V2Mo2O11 (R-3m)
functional: PBE+D3(BJ)
VRH shear modulus G: 31.63 GPa
aggregate Young's modulus Y (VRH): 80.11 GPa
c11: 165.7 GPa
c12: 73.61 GPa
c13: 27.46 GPa

ReMn5Pt2 (P4/mmm)
functional: r2SCAN+rVV10
magnetic moment per atom: 0.89 μB per atom

InScO3 (R3m)
functional: DFT-LDA
remark: doubtful
directional harmonic mean hole mass ⟨1/m_h*⟩⁻¹: 0.710 mₑ

HfZrO4 (HZO) (Pc)
functional: PBE+U
effective mass of electrons: 1.41 mₑ

In3GaTe2Se2 (F222), +1.5% biaxial strain in (010), no Poisson relaxation
functional: DFT (PBEsol)
calculated energy gap: 0.00 eV

RbZnCrF6 (Imma)
functional: DFT (r2SCAN)
largest local spin magnetic moment μ_spin: 2.870 μ_B

In3Al2P5 (R3m), +2.4% biaxial strain parallel to (0001)
functional: DFT-LDA
directional harmonic mean hole mass ⟨1/m_h*⟩⁻¹: 0.183 mₑ

HgZn3Te4 (Amm2), -3% strain applied along the [010] axis
functional: PET-MAD-S 1.6 (machine-learned potential)
cell volume per atom: 29.8 Å³ per atom

GeCrTe3, ultrathin sheet, +3.2% equibiaxial in-plane strain
functional: DFT (PBEsol)
largest local spin magnetic moment μ_spin: 3.032 μ_B
strain-induced change in total energy: 17.99 meV/atom
avg. in-plane σ_2D (tension > 0): 2.155 N/m

Li2Co3Ni3C2 (P-4m2), on the lattice of Mg2Co3Ni3C2
functional: RPBE
magnetic moment per atom: 0.16 μB per atom

K3TiF7 (P4/mbm)
functional: DFT (PBEsol)
c33: 65.03 GPa
c44: 23.02 GPa
Poisson's ratio (Voigt–Reuss–Hill average): 0.344

AlInO3 (R3c)
functional: PBE+D3
effective mass of electrons: 0.31 mₑ

GaMn (Pm-3m)
functional: DFT (PBE)
remark: not the ground state
magnetic moment per atom: 0.00 μB per atom

Zr2S3Se (P-3m1)
functional: MACE-MPA-0+D3(BJ) (machine-learned potential)
VRH shear modulus G: 22.80 GPa
aggregate Young's modulus Y (VRH): 57.60 GPa
c11: 138.6 GPa
c12: 27.20 GPa
c13: 11.80 GPa
c33: 44.27 GPa

Ge3Sn3N8 (P-6)
functional: PET-OMat-S (machine-learned potential)
ΔH_f: 0.12 eV per atom

fcc palladium
functional: DFT (PBEsol)
bulk modulus B: 208 GPa
measured: bulk modulus = 193 GPa (compressibility)

TaTe2 (tantalum ditelluride) (R-3m)
functional: vdW-DF2
density of states within about 0.2 eV of the Fermi energy: 0.771 states/eV per atom
average electron speed at the Fermi level: 3.679 10⁵ m/s

InGa2As3 (Imm2)
functional: DFT (r2SCAN)
remark: without LO-TO splitting
highest optical phonon frequency at Γ: 260 cm⁻¹

Pb2HfSnO6 (P4mm)
functional: DFT (r2SCAN)
directional harmonic mean hole mass ⟨1/m_h*⟩⁻¹: 0.919 mₑ

Cs2ClBr (P4/mmm)
functional: GW (G0W0@PBE)
calculated energy gap: 6.64 eV

SrIn2Al2 (Imm2)
functional: PBE+D3
cell volume per atom: 25.6 Å³ per atom

TiSiO4 (Imm2)
functional: PBEsol+U
remark: doubtful
directional harmonic mean hole mass ⟨1/m_h*⟩⁻¹: 1.733 mₑ

Cd3ZnTe2Se2 (Cmm2), +1% biaxial strain parallel to (010)
functional: DFT (PBEsol)
effective mass of electrons: 0.04 mₑ

SrCaTi2O6 (P4/mmm), lattice parameters set to SrCaHf2O6 values
functional: DFT (PBEsol)
remark: doubtful
effective mass of electrons: 0.63 mₑ